First-principles data

At the BEEF-vdW level, monoclinic SnZnNa₂SSe₃ in Cm (remark: doubtful) shows a hole mass (harmonic mean over directions) of 0.954 m_e. According to r2SCAN, orthorhombic AlInO₃ in Pnma has a calculated band gap of 3.21 eV. At the PBEsol level, the (001) surface plane of tetragonal Ni₄Rh₅ in I4/mmm (7.3 Å thick layer) shows a density of states within about 0.2 eV of the Fermi level of 1.956 states/eV per atom, a spin polarisation near the Fermi level of -10.77 % and a largest spin moment on one atom of 0.507 μB. According to HISS+SOC, the (101) surface of HgGa2Po4 in I-42m (5.5 Å film) has an ionization potential of 4.99 eV.